Simulation summary

Formula & System & Method & Remark & Fermi contact hyperfine coupling of ¹⁹⁹Hg [MHz] & Anisotropic ¹⁹⁹Hg hyperfine constant b (A∥ = a + 2b) [MHz] \\
\hline
diamond (C) & substitutional Hg atom (HgC), charge -1, spin 1/2, about C3v symmetry, nucleus: Hg with 4 C at 1.92 to 1.96 Å, part of the defect, 1.96 Å from the atom with the most spin & PBEsol on HSE06 geometries & a mean over unlike nuclei or directions; the isotropic part lacks core polarization & -81.7 & 318 \\